r2SCAN ΔSCF on r2SCAN+rVV10 geometries gives a surface Ga atom (bonded to 5 O; 1.7 Å below the adsorbate-free surface's top heavy atom) beside reacted GaMe3 (split into C2H6Ga (on O) and CH3 (on Ga)) on clean β-Ga₂O₃(010) surface (surface coverage 0.73 nm⁻²) (remark: its lab check passed, but had no case like this; the surface is metastable, as it has a lower form; other products may be lower) an E_B(Ga 2p3/2) − E_B(substrate Ga 2p3/2) of 0.35 eV, an initial-state Ga 2p3/2 chemical shift referenced to the substrate signal of 0.38 eV and a ΔBE_final(Ga 2p3/2) vs. substrate peak of -0.03 eV.
optB88-vdW//rev-vdW-DF2 predicts that adsorbed Si₃H₈ on NiSi(111) (mixed Ni/Si termination, CO precoverage 8.6 nm⁻²) (lateral cell area: 1.16 nm²) (remark: the same calculation in rev-vdW-DF2 missed its lab check on clean surfaces; the surface itself rearranges; an adsorbed state may be short-lived) has a change in adsorption energy relative to the clean surface (positive = weaker binding) of 0.05 eV.
r2SCAN gives a suspended 0.84 nm diameter [110]-oriented nanowire of Ta₂Si (No. 140) (30-atom Ta₂₀Si₁₀ repeat unit, axial transport at 300 K) (remark: not checked against measurements; partly reconstructed from the ideal cut; magnetic here, unlike the bulk, perhaps spuriously; very sensitive to the Fermi level; another spin state competes) a G_ball (ΔE_F = -0.2 eV) of 1.80 G₀, a G_ball (ΔE_F = -0.1 eV) of 1.95 G₀, a G_ball (ΔE_F = +0.1 eV) of 1.88 G₀ and a G_ball (ΔE_F = +0.2 eV) of 1.92 G₀.
rev-vdW-DF2//r2SCAN+rVV10 predicts that the reaction O-Zr(C5H5)(NMe2)2* + O3 → O-Zr(C5H5)(NMe2)(NMeCH2-OOOH)* (oxidant's insertion; following O-H* + ZrCp(NMe2)3 → O-Zr(C5H5)(NMe2)2* + HNMe2; the grafted Zr is bonded to two O of the surface) on hydroxylated ZrO₂ (monoclinic) (1̄11), 4.5 bridging OH/nm^2 (lateral cell area of 1.33 nm²) (remark: not checked against measurements; other bonds change too) has a reaction energy relative to the separated reactants of -2.41 eV.
r2SCAN-D4//ωB97X-D3(BJ) gives the gas-phase reaction Ru(EtCp)(dmpd) + Si(NH2)4 → Ru(EtCp)(NH2) + Si(NH2)3(CH(C(CH2)(CH3))2) (second reactant: a molecular model of an amino group; surface modeled: silicon nitride; dmpd: 2,4-dimethylpentadienyl) (remark: not checked against measurements; another of the model's groups binds in the highest saddle, which may lie too low) a TS enthalpy at 298 K relative to separated reactants (singlet pathway, step 1 of 2) of 212.8 kJ mol⁻¹.
rev-vdW-DF2 predicts that solid Fe(C10H16N)2 (C10H16N has SMILES CC(C)(C)NCc1ccc[cH-]1) (crystal of discrete molecules, P21, 2 f.u. per primitive cell) has a calculated density of 1.290 g/cc and a lattice repeat distance along the unique axis of 7.421 Å.
r2SCAN predicts that Mo diffusing interstitially in Ti₃SiC₂ (No. 194) has a Bader charge on Mo in the most stable configuration of -0.62 e, a magnetic moment of Mo in the lowest-energy state of 0 μB, a ΔV_rel (ground state) of 14.7 Å^3, a nearest molybdenum-silicon separation in the lowest-energy state of 2.36 Å and a nearest molybdenum-titanium separation in the lowest-energy state of 2.54 Å.
transition-state theory on rev-vdW-DF2//r2SCAN+rVV10 gives the reaction B-O-H* + ZnEt2 → B-O-ZnEt* + C2H6 (next cycle's ligand exchange; following O-H* + BCl3 → O-BCl2* + HCl and then O-BCl2* + H2O → O-BCl(OH)* + HCl and then O-BCl(OH)* + H2O → O-B(OH)2* + HCl; the grafted B is bonded to one O of the surface) on α-cristobalite SiO2(101) with 4.9 single silanols per nm² (1.63 nm² cell) (remark: r2SCAN+rVV10 missed its lab check on barriers) a log_10 k(300 °C) for barrier crossing by the adsorbed reactant (k in s⁻¹) of 7.9 and a log_10 k(400 °C) for barrier crossing by the adsorbed reactant (k in s⁻¹) of 8.5.
HISS predicts that Au on Si's site with added H near the interface of SiO2 on Si(001) (3.6 Å into the Si from interface 1) (remark: one site in one model; not checked against measurements) has an E(products) − E(reactants) for passivation by atom exchange with molecular H₂, with ε_F at silicon midgap of -0.26 eV.
TASK gives S on Si's site with added H near the interface of SiO2 on Si0.75Ge0.25(001) strained to Si (3.9 Å into the Si0.75Ge0.25 from interface 1) (remark: one site in one model; shallow levels aren't counted) a stable defect charge at E_F − E_V = 0, with E_V that of Si₀.₇₅Ge₀.₂₅ of 1 e and a thermodynamically stable charge state at E_F = E_CBM in Si₀.₇₅Ge₀.₂₅ of 0.00 e.
r2SCAN+rVV10 gives the etch step (*N)2(*NH)Si(NH2) + HF(g) + H2O(g) → (*N)2SiF(NH2)···*NH2 + H2O(g) (HF adding across the Si-N back bond (to *NH), with H2O as the proton's relay) on β-Si₃N₄(0001) with 6.0 × 10^14 cm⁻² NH₂ and 6.0 × 10^14 cm⁻² NH (A = 1.50 nm² per surface cell) a zero-point energy contribution to the activation energy from the adsorbed state of 0.06 eV, a ZPE correction to E_TS (referenced to separated reactants) of 0.22 eV, a zero-point correction to the co-adsorption energy of both molecules before reaction of 0.16 eV and a ZPE correction to the reaction energy (separated reactants → separated products) of 0.14 eV.
r2SCAN predicts that a Ga atom (bonded to 4 O at 1.84 to 1.87 Å) in amorphous In-Ga-Zn oxide (In:Ga:Zn = 1:4:1) (defect-free, quenched sample 3) (remark: such values missed their lab check; a learned potential made the glass) has a gallium-71 quadrupolar coupling C_Q of -19.7 MHz and an electric-field-gradient (EFG) asymmetry η of 0.41.
r2SCAN on PBEsol geometries predicts that randomly located fluorine interstitial defects (F_i) in Ta (No. 229) (N_defects/N_sites = 12.0/100) (remark: not fully relaxed) has a density of states at the Fermi level of 0.82 states/(eV atom).
collision-limit rate theory on ωB97M-V//ωB97X-D3(BJ) gives the gas-phase ligand-exchange reaction SnCl₂ + Ga(CH₃)₃ → Sn(CH₃)Cl + Ga(CH₃)₂Cl (remark: not checked against measurements; no saddle was found, and the real rate may be far lower) a log10 of an upper limit on the rate constant (cm³ molecule⁻¹ s⁻¹) at 100 °C in the high-pressure limit of -10.1, a log10 of an upper limit on the rate constant (cm³ molecule⁻¹ s⁻¹) at 200 °C in the high-pressure limit of -9.9, a log10 of an upper limit on the rate constant (cm³ molecule⁻¹ s⁻¹) at 300 °C in the high-pressure limit of -9.8 and a log10 of an upper limit on the rate constant (cm³ molecule⁻¹ s⁻¹) at 400 °C in the high-pressure limit of -9.7.
r2SCAN ΔSCF predicts that an O atom (neighbours Ga at 1.88 Å (which has 4 O), Ga at 1.91 Å (5 O), Ga at 2.07 Å (5 O)) in amorphous InGaO_x (In/Ga = 1/5) (melt-quench model no. 3, without defects) (remark: not checked against measurements; a learned potential made the glass) has an E_B(O 1s) − ⟨E_B(O 1s, defect-free film)⟩ of -0.10 eV.
PBEsol ΔSCF on r2SCAN+rVV10 geometries gives a Cl atom (bonded to 3 W of the surface; one of 2 alike) of the adsorbed product of the step TiCl3* → TiCl2* + Cl* (earlier: TiCl4 dissociates at its bond to Cl) on pristine W(110) (surface coverage 0.88 nm⁻²) (remark: its lab check passed, but had no case like this; the product may have lower forms) a Cl 2p3/2 binding energy (referenced to the Fermi level, calibrated to one measured line) of 199.58 eV.